When Bi6NiLa2 [P-4m2] is calculated with GGA-PBEsol, the volume per atom is 29 A^3/atom.